DFT results

r2SCAN+rVV10 run on NH20AlB4 in Fddd, #70 finished: highest lattice vibrational frequency = 3345 cm-1, zone-center wavenumber ν_LO of the highest longitudinal mode = 3345 cm-1, average phonon frequency = 1214 cm-1, θ_D (from mean phonon frequency) = 2329 K, max. phononic bandgap width = 687 cm-1, zero-point vibrational energy = 225.8 meV/atom
HSE06 with spin–orbit coupling run on ScBa3Te5 in P6_3/mcm, #193, hole-type charge carriers finished: Seebeck coefficient at 900 K and a carrier concentration of 1e+18 cm⁻³ = 3 μV K⁻¹, Seebeck coefficient at 900 K and a carrier concentration of 1e+19 cm⁻³ = 2 μV K⁻¹, Seebeck coefficient at 900 K and a carrier concentration of 1e+20 cm⁻³ = 1 μV K⁻¹, Seebeck coefficient at 900 K and a carrier concentration of 1e+21 cm⁻³ = -1 μV K⁻¹
r2SCAN with spin–orbit coupling run on Sn3O4 in P4_2/mbc, #135, mobile electrons finished: maximum PF/τ at 300 K with a Seebeck coefficient of at least 100 μV/K in magnitude = 2.3 ×10¹⁰ W/(m K² s), maximum PF/τ at 600 K with a Seebeck coefficient of at least 100 μV/K in magnitude = 6.3 ×10¹⁰ W/(m K² s), maximum PF/τ at 900 K with a Seebeck coefficient of at least 100 μV/K in magnitude = 21 ×10¹⁰ W/(m K² s)
r²SCAN run on Y6NbO12 in R-3 (remark: without LO-TO splitting) finished: highest Γ-point phonon frequency = 745 cm-1
HSE06 with spin–orbit coupling run on Ag3SF in R3, #146, hole-type charge carriers finished: Seebeck coefficient at 300 K and a carrier concentration of 1e+18 cm⁻³ = 637 μV K⁻¹, Seebeck coefficient at 300 K and a carrier concentration of 1e+19 cm⁻³ = 439 μV K⁻¹, Seebeck coefficient at 300 K and a carrier concentration of 1e+20 cm⁻³ = 245 μV K⁻¹, Seebeck coefficient at 300 K and a carrier concentration of 1e+21 cm⁻³ = 95 μV K⁻¹
r2SCAN+rVV10 run on β-HfNBr, at 600 K finished: cubic anharmonicity of the forces at classical thermal amplitudes as a percentage of the harmonic term = 18, four-phonon scattering as a percentage of all scattering of heat-carrying phonons = 14, percentage of κ_lat carried by phonon coherences = 2
r²SCAN run on HfSr2O4 in P4_2/ncm, #138, at 300 K finished: κ_ph ∥ a = 2.8 W/m·K, lattice thermal conductivity κ_l in the b direction = 2.8 W/m·K, κ_ph ∥ c = 1.5 W/m·K
r2SCAN+rVV10 run on ZnK4P2 in R-3m, #166 finished: vib. free energy (50 K) = 24 meV/atom, vib. free energy (100 K) = 18 meV/atom, vib. free energy (200 K) = -7 meV/atom, vib. free energy (298 K) = -44 meV/atom, vib. free energy (600 K) = -200 meV/atom, vib. free energy (1000 K) = -466 meV/atom
r²SCAN run on ordered TiGe0.75Si0.25 in P2_1/m, #11 finished: one-dimensional r.m.s. amplitude of vibration of titanium atoms at 298 K = 0.068 Å, one-dimensional r.m.s. amplitude of vibration of germanium atoms at 298 K = 0.067 Å, one-dimensional r.m.s. amplitude of vibration of silicon atoms at 298 K = 0.068 Å
r2SCAN+U run on Fe2Bi2O7 in Fd-3m, #227 finished: magnitude of the spin contribution to the iron magnetic moment in the presence of SOC = 3.61 μB, total spin magnetization with SOC = 7.99 μB per formula unit
r²SCAN run on TiMg3BaN4 in Cm, #8 (remark: signs depend on the cell's orientation) finished: piezoelectric charge constant (d11) = -0.9 pC/N, piezoelectric charge constant (d12) = 1.7 pC/N, piezoelectric charge constant (d13) = -1.4 pC/N, piezoelectric charge constant (d15) = -1.6 pC/N, piezoelectric charge constant (d24) = -3.2 pC/N, piezoelectric charge constant (d26) = 1.4 pC/N
r²SCAN run on ordered Hf0.75Ti0.25O2 in I-42m, #121 finished: axial strain ε_a (%) at a volume strain of 1% = 0.26, Δc/c_0 in percent at a ΔV/V_0 of 1% = 0.48